Calculated properties

* Y3Pt2 in P-3m1: r2SCAN meta-GGA N(EF) including spin-orbit coupling 0.48 per eV per atom, spin-orbit-corrected cohesive energy E_coh 5.61 eV/atom
* O3PbTc in Fd-3m, no. 227: r2SCAN meta-GGA N(EF) including spin-orbit coupling 0.22 per eV per atom
* MoPt5V4 in P4/mmm, no. 123: r2SCAN meta-GGA N(EF) including spin-orbit coupling 0.81 per eV per atom
* Mo2Ta3W3 in Immm, no. 71: r2SCAN meta-GGA N(EF) including spin-orbit coupling 0.45 per eV per atom
* InIr2V in P4/mmm, no. 123: r2SCAN meta-GGA N(EF) including spin-orbit coupling 0.43 per eV per atom
* PdPtSr2 in P21/m, no. 11: r2SCAN meta-GGA N(EF) including spin-orbit coupling 0.17 per eV per atom
* La2PtGa2 in C2/m: r2SCAN meta-GGA N(EF) including spin-orbit coupling 0.73 per eV per atom
* Al4Sn2Y3 in C2/m, no. 12: r2SCAN meta-GGA N(EF) including spin-orbit coupling 0.34 per eV per atom